DFT results

MnGeO4 [Pmn21]; DFT-HSE06; theoretical least direct gap 2.19 eV
tetragonal CaLa₂Se₄ [I4̄2d]; HSEsol; theoretical least direct gap 2.49 eV; theoretical band gap with spin-orbit coupling 2.32 eV; density 5.90 g/cm³; energy above competing phases 1 meV/atom
tetragonal Na₅(CN₂)₂(N₃) [I4/mmm]; DFT-HSE06; theoretical least direct gap 4.04 eV
monoclinic La₃Au₃BiSb₃ [C2]; DFT-HSE06; theoretical least direct gap 1.01 eV; density 9.85 g/cm³; energy above competing phases 1 meV/atom